First-principles data

Ca2FeClF6 (space group P4/mmm) by PBE with spin-orbit coupling, self-consistent -> self-consistent PBE magnetocrystalline anisotropy constant K -1.17 MJ/m³, MAE per magnetic atom (PBE, self-consistent) -1.430 meV